Computed values

Nd-doped m-HfO2 (P21/c), 6.25 cat% Nd, with 1.56% compensating O vacancies, ε_xx = ε_yy = +2% referred to the polar phase's (001) plane, this phase's own lowest-energy orientation, one SQS realization, Hf30Nd2O63 / LDA (remark: not checked against measurements) / shortest edge of the pseudocubic cell 5.100 Å / middle edge of the pseudocubic cell 5.101 Å / longest edge of the pseudocubic cell 5.310 Å
t-phase ZrO2 (P42/nmc) with 12.5% Sc (cation-site basis) and 3.12% compensating O vacancies (O-site basis), fully relaxed, single Zr28Sc4O62 SQS / GGA-PBEsol (remark: not checked against measurements) / shortest edge of the pseudocubic cell 5.063 Å / middle edge of the pseudocubic cell 5.065 Å / longest edge of the pseudocubic cell 5.131 Å
HfO2, orthorhombic Pbca, antipolar, V_O site fraction 6.25%, uncompensated, no applied stress or strain, modeled with a Hf32O60 cell / r2SCAN+rVV10 (remark: not checked against measurements) / shortest edge of the pseudocubic cell 4.985 Å / middle edge of the pseudocubic cell 5.004 Å / longest edge of the pseudocubic cell 5.226 Å
Hf0.5Zr0.5O2 in the antipolar Pbca structure with a cation-site Ce doping level of 6.25%, ε_xx = ε_yy = -2% referred to the polar phase's (111) plane, this phase's own lowest-energy orientation, one SQS realization, Hf15Zr15Ce2O64 / GGA-PBEsol (remark: not checked against measurements) / shortest edge of the pseudocubic cell 5.009 Å / middle edge of the pseudocubic cell 5.048 Å / longest edge of the pseudocubic cell 5.210 Å
t-phase ZrO2 (P42/nmc) with 3.12% Sr (cation-site basis) and 1.56% compensating O vacancies (O-site basis), ε_xx = ε_yy = -3% referred to the polar phase's (111) plane, this phase's own lowest-energy orientation, one SQS realization, Zr31SrO63 / LDA (remark: not checked against measurements; the tetragonal cell is distorted, and is tetragonal only on average) / shortest edge of the pseudocubic cell 5.070 Å / middle edge of the pseudocubic cell 5.074 Å / longest edge of the pseudocubic cell 5.192 Å
(La, Ti)-codoped ZrO2 in the antipolar Pbca structure (12.5% and 6.25% cation substitution, respectively, with compensating vacancies at 3.12% of O sites), fully relaxed, single Zr26La4Ti2O62 SQS / r²SCAN (remark: not checked against measurements) / shortest edge of the pseudocubic cell 5.108 Å / middle edge of the pseudocubic cell 5.183 Å / longest edge of the pseudocubic cell 5.307 Å
antipolar o-ZrO2 (Pbca) with 3.12% Ca cation substitution compensated by 1.56% vacancies on the O sublattice, ε_xx = ε_yy = 0% referred to the polar phase's (111) plane, this phase's own lowest-energy orientation, one SQS realization, Zr31CaO63 / GGA-PBEsol (remark: not checked against measurements) / shortest edge of the pseudocubic cell 5.039 Å / middle edge of the pseudocubic cell 5.092 Å / longest edge of the pseudocubic cell 5.259 Å
antipolar Pbca-HfO2 with 12.5% of the host cations replaced by lanthanum and 6.25% by tungsten, fully relaxed, single Hf26La4W2O64 SQS / r2SCAN+rVV10 (remark: not checked against measurements) / shortest edge of the pseudocubic cell 5.077 Å / middle edge of the pseudocubic cell 5.123 Å / longest edge of the pseudocubic cell 5.286 Å